Simulation summary

Task: estimate the r²SCAN+rVV10 result for orthorhombic CuHo2Sb4 (space group Pccm) (remark: 4f moments left out).
Answer: net magnetic moment μ 0.0 μ_B/atom

Q: What does r²SCAN give for hexagonal MoNb2C3 (space group P63/mmc)?
A: The mass per unit volume is 8.07 g/cc, the energy relative to the most stable decomposition products is 64 meV/atom, the cohesive energy of the solid is 7.31 eV atom⁻¹ and the N(E_F) is 0.30 per eV per atom.

Q: What does PBE, for the best-conducting or the mean polarisation give for SrIr2Si2 (space group I4/mmm) (wavelength: 800, thickness: 10)?
A: The lowest plasmon excitation energy (polarization-averaged or polarized along the best-conducting direction) is 15.55 eV.

Task: estimate the r²SCAN+rVV10 result for tetragonal Hg2Lu5N5 (space group I4/mmm).
Answer: volume 16 A^3/atom

Q: What does r²SCAN+rVV10, at 0 K, by one route give for monoclinic LaAs2 (space group Cc)?
A: The spontaneous polarization is 21.9 μC/cm2.

Q: What does r²SCAN give for tetragonal Co2RbAs2 (space group I4/mmm)?
A: The minimum over directions of the r2SCAN phonon-limited resistivity ρ at room temperature is 16.49 μΩ cm, the ρ_max/ρ_min over crystal directions in r2SCAN is 8.07, the phonon-limited resistivity at 77 K from the Ziman formula (r2SCAN) is 3.55 μΩ cm, the phonon-limited temperature coefficient of resistivity α (r2SCAN, 300 K) is 0.366 % per K, the Drude transport lifetime τ_tr at room temperature is 22.0 fs and the unscreened plasma frequency ω_p from the r²SCAN functional is 3.09 eV.

Task: estimate the r²SCAN+D4 result for rhombohedral NO2H3F4 (space group R3).
Answer: volume 12 A^3/atom

Task: estimate the r²SCAN result for CaNi3Ga2 (space group P6/mmm).
Answer: volume 15 A^3/atom